Calculated properties

formula & case & theory & remark & potential energy referenced to the undisturbed surface and a distant projectile [eV] \\
\hline
bare Si(100), with buckled dimers (p(2×2)) & one impact of a neutral 25 eV Ar atom, incident along the normal, aimed at a point 0.1 Å from the middle of the widest gap between the top atoms, on a line that passes 2.00 Å from Si 1.4 Å below the top and 0.10 Å from Si 2.7 Å below the top, slab at 0 K, at the moment of the greatest force on the projectile & r2SCAN+rVV10 on r2SCAN geometries & not checked against measurements; one trajectory, not a mean & 13.29 \\
clean Pt(111) surface & one impact of a neutral 6.8 eV Xe atom, incident at 30° from the normal, on a line that passes 1.38 Å from Pt at the top and 1.69 Å from Pt at the top, slab at 0 K, at the moment of the greatest force on the projectile & DFT-r2SCAN & not checked against measurements; one trajectory, not a mean & 3.85 \\
graphite(0001) surface & one impact of a neutral 30 eV Ar atom, incident along the normal, aimed at a point 0.1 Å from the middle of the widest gap between the top atoms, on a line that passes 1.32 Å from C at the top and 1.36 Å from C at the top, slab at 0 K, at the moment of the greatest force on the projectile & DFT-r2SCAN & not checked against measurements; one trajectory, not a mean & 16.63 \\
bare W(100) & one impact of a neutral 8 eV He atom, incident along the normal, on a line that passes 0.93 Å from W at the top and 1.44 Å from W 1.5 Å below the top, slab at 0 K, at the moment of the greatest force on the projectile & r2SCAN+rVV10 on r2SCAN geometries & not checked against measurements; one trajectory, not a mean & 4.83 \\
monoclinic-phase HfO$_2$($\bar{1}$11) without adsorbates & one impact of a neutral 25 eV Cl atom, incident along the normal, on a line that passes 0.80 Å from O 1.2 Å below the top and 1.59 Å from Hf 1.2 Å below the top, slab at 0 K, at the moment of the greatest force on the projectile & RPBE on r2SCAN geometries & not checked against measurements; one trajectory, not a mean & 13.47 \\